{"compound": "VTcBr2Cl4", "space_group": "C2", "method": "r²SCAN+U+rVV10", "max. atomic moment [μ_B]": 2.33, "ferromagnetic stabilization energy relative to the lowest competing magnetic order [meV per magnetic atom]": -57}